First-principles data

## FeCuO3 (R-3)
PBEsol results
ΘD (elastic): 393.1 K